First-principles data

| Compound | System | Functional | ΔQ (+2/+1) [amu^½ Å] | Largest atom displacement on changing charge state, +2/+1 [angstrom] |
|---|---|---|---|---|
| monoclinic HfO2 | rhodium at an interstitial site, spin state with total moment 1 μB for defect charge +2 and 0 μB for defect charge +1 | DD-r2SCAN | 2.44 | 0.16 |